Computed values

According to rev-vdW-DF2, HfGeSn₂Se₈ in P1̄, no. 2 has a density of states within about 0.4 eV of the Fermi level of 0.457 states/eV per atom.

According to r²SCAN+D3(BJ), SnHfSe₂Te₂ in P3m1, no. 156 (at 3 GPa) has a density of states within about 0.4 eV of the Fermi level of 0.221 states/eV per atom.

According to r²SCAN, Co₈HfMg₃ in P3m1, no. 156 has a density of states within about 0.4 eV of the Fermi level of 0.813 states/eV per atom, a spin polarisation near the Fermi level of -55.23 % and a largest spin moment on one atom of 1.797 μB.

According to PBEsol, ordered MnCo₂Sn₀.₇₅Si₀.₂₅ in R3̄m, no. 166 has a density of states within about 0.4 eV of the Fermi level of 0.424 states/eV per atom, a spin polarisation near the Fermi level of 52.12 % and a largest spin moment on one atom of 3.160 μB.

At the r²SCAN level, Ga₂Ni₃Sc in P6₃/mmc, no. 194 (-1% uniaxial strain along [0001]) shows a density of states within about 0.4 eV of the Fermi level of 0.464 states/eV per atom, an energy relative to the unstrained cell of 0.660 meV/atom and a uniaxial stress, positive in tension of -1.695 GPa.

According to r²SCAN, MoNb₂O₆ in P3̄1c, no. 163 has a density of states within about 0.4 eV of the Fermi level of 0.600 states/eV per atom and an energy relative to the P-31m order with 67% unlike pairs of -96.59 meV/atom.

At the r²SCAN level, Pt₂Co₉Fe in P3m1, no. 156 (+3% biaxial strain in the (11-20) plane) shows a density of states within about 0.4 eV of the Fermi level of 0.791 states/eV per atom, a spin polarisation near the Fermi level of -66.31 % and a largest spin moment on one atom of 3.103 μB.

At the LDA level, cubic Al₃Pu shows a density of states within about 0.4 eV of the Fermi level of 1.123 states/eV per atom and a largest spin moment on one atom of 5.025 μB.

At the r²SCAN+D3(BJ) level, Nb3AsS6 in P21/m shows a density of states within about 0.4 eV of the Fermi level of 0.448 states/eV per atom.

At the r²SCAN level, GaPdBa in P2₁/c, no. 14 shows a density of states within about 0.4 eV of the Fermi level of 0.595 states/eV per atom.

At the HSE06+D3(BJ) level, ordered Ta₀.₅Nb₀.₅S₀.₅Se₁.₅ in P3̄m1, no. 164 (at 8 GPa) shows a density of states within about 0.4 eV of the Fermi level of 0.565 states/eV per atom, a shear modulus (Hill average) of 28.79 GPa, a Young's modulus (Hill average) of 79.50 GPa, an elastic constant C11 of 230.3 GPa, an elastic constant C12 of 85.04 GPa and an elastic constant C13 of 46.92 GPa.

According to WC, Ni₆Pt₂LaCaB₂ in P6/mmm, no. 191 (+2% biaxial strain in the (0001) plane) has a density of states within about 0.4 eV of the Fermi level of 0.492 states/eV per atom, an energy relative to the unstrained cell of 9.665 meV/atom and a mean in-plane stress, positive in tension of 5.820 GPa.